Q: What does optB88-vdW give for the (0 1 0) surface of LaHS2 [P2_1/m] (13.2 Å film)?
A: The E_surf is 0.68 J m⁻².

Q: What does PET-OMat-S (machine-learned potential) give for the (100) surface of CaRhCoP2 [I-4m2] (5.8 Å film)?
A: The E_surf is 1.10 J m⁻².

Task: estimate the DFT-PBEsol result for the (110) surface of Hg2SSe [I-42d] (6.4 Å film).
Answer: E_surf 0.25 J m⁻²

Q: What does DFT-HSE06 give for the (001) surface of LaRhSi2 [Cmcm] (8.4 Å film) (remark: doubtful: it includes the strain energy of another functional's geometry)?
A: The E_surf is 1.33 J m⁻².

Task: estimate the r²SCAN+SOC result for the (0 1 0) surface of Hf5Zr2N2 [C2/m] (4.4 Å film) (remark: doubtful: it includes the strain energy of another functional's geometry).
Answer: E_surf 1.64 J m⁻²

Q: What does r²SCAN+rVV10 give for the (0 1 0) surface of Ca3Zn [Pnma] (5.0 Å film)?
A: The E_surf is 0.62 J m⁻².

Q: What does vdW-DF3-opt1 give for the (11-20) surface of Al2AsSb [P3m1] (8.3 Å film) (remark: doubtful: it includes the strain energy of another functional's geometry)?
A: The E_surf is 0.65 J m⁻².

Task: estimate the DFT (LDA) result for the (111) surface of K2NiF6 [Fm-3m] (14.0 Å film).
Answer: E_surf 0.28 J m⁻²

Task: estimate the DFT-HSE06 result for the (010) surface of InGaS2 [P21/m] (5.5 Å film).
Answer: E_surf 0.25 J m⁻²

Task: estimate the PET-OMat-S (machine-learned potential) result for the (0 0 1) surface of copper molybdate-III (11.6 Å film) (remark: not the ground state).
Answer: E_surf 0.26 J m⁻²

Q: What does PET-OMat-S (machine-learned potential) give for the (1 1 0) surface of Fe2Co5Ni2Si [P4/mmm] (3.5 Å film)?
A: The E_surf is 2.18 J m⁻².

Task: estimate the DFT-PBEsol result for the (0 0 1) surface of CaScAuTe3 [P2_1/m] (9.6 Å film).
Answer: E_surf 0.27 J m⁻²

Task: estimate the SCAN+rVV10 result for the (11-20) surface of Al4PAs3 [P3m1] (7.9 Å film) (remark: doubtful: it includes the strain energy of another functional's geometry).
Answer: E_surf 0.91 J m⁻²

Q: What does DFT-PBEsol give for the (110) surface of MgNi2Al [P4/mmm] (8.1 Å film)?
A: The E_surf is 1.59 J m⁻².

Task: estimate the DFT-HSE06 result for the (1 0 0) surface of Au4Al [I4/m] (10.8 Å film) (remark: doubtful: it includes the strain energy of another functional's geometry).
Answer: E_surf 1.01 J m⁻²

Q: What does DFT-r2SCAN give for the (11-20) surface of TaSnSe2 [P6_3/mmc] (8.5 Å film)?
A: The E_surf is 0.84 J m⁻².

Task: estimate the GAM result for the (1 0 1) surface of Tl2SeBr6 [I4/m] (17.7 Å film) (remark: doubtful: it includes the strain energy of another functional's geometry).
Answer: E_surf 0.06 J m⁻²

Q: What does r²SCAN+rVV10 give for the (0 0 1) surface of Ta2MoO6 [P4_2/mnm] (17.0 Å film)?
A: The E_surf is 2.67 J m⁻².

Q: What does DFT-PBEsol give for the (1 0 1) surface of Ag3Cu7 [P4/mmm] (8.4 Å film)?
A: The E_surf is 1.58 J m⁻².

When Cu0.6Au0.4 (alloy) is measured, the mean surface energy is 0.93 J/m² (1123 K).
Task: estimate the PET-OMat-S (machine-learned potential) result for the (1 0 1) surface of Au2Cu3 [I4/mmm] (9.0 Å film).
Answer: E_surf 1.34 J m⁻²

Q: What does AM05 give for the (1 0 1) surface of HfTiSi [P4/nmm] (9.9 Å film) (remark: doubtful: it includes the strain energy of another functional's geometry)?
A: The E_surf is 2.89 J m⁻².

Task: estimate the MS1 result for the (0 1 0) surface of Sr6N2OF3 [C2/m] (5.6 Å film) (remark: doubtful: it includes the strain energy of another functional's geometry).
Answer: E_surf 0.91 J m⁻²

Task: estimate the DFT (LDA) result for the (101) surface of AuAgIn4 [P4/mmm] (3.8 Å film) (remark: doubtful: it includes the strain energy of another functional's geometry).
Answer: E_surf 0.66 J m⁻²

Q: What does DFT-PBEsol give for the (0 1 0) surface of Y2Ni2Ga [Immm] (10.6 Å film)?
A: The E_surf is 1.51 J m⁻².

Task: estimate the DFT-r2SCAN result for the (110) surface of Heusler HfPd2Al [Fm-3m] (9.0 Å film).
Answer: E_surf 1.61 J m⁻²

Q: What does DFT-HSE06 give for the (1 1 0) surface of Pd2InAl [P4/mmm] (13.0 Å film) (remark: doubtful: it includes the strain energy of another functional's geometry)?
A: The E_surf is 1.12 J m⁻².

Q: What does DFT-PBEsol give for the (11-20) surface of RbCrSe2 [R-3m] (5.7 Å film) (remark: doubtful)?
A: The E_surf is 0.47 J m⁻².

Q: What does r²SCAN+D3(BJ) give for the (0 1 0) surface of In4AlP2Sb3 [Imm2] (4.4 Å film) (remark: doubtful: it includes the strain energy of another functional's geometry)?
A: The E_surf is 0.55 J m⁻².

Q: What does DFT-PBEsol give for the (0 1 0) surface of Ca3Ga2Ge4 [C2/m] (6.1 Å film)?
A: The E_surf is 0.89 J m⁻².

Q: What does MACE-MPA-0 (machine-learned potential) give for the (0 0 1) surface of CrAsSe [P2_13] (12.1 Å film)?
A: The E_surf is 0.59 J m⁻².

Task: estimate the DFT-r2SCAN result for the (0 1 0) surface of CrRh2 [Cmcm] (13.7 Å film).
Answer: E_surf 3.02 J m⁻²

Q: What does PET-OMAD-S (machine-learned potential) give for the (1 0 0) surface of Y5Bi4Se [I4/m] (14.5 Å film)?
A: The E_surf is 0.75 J m⁻².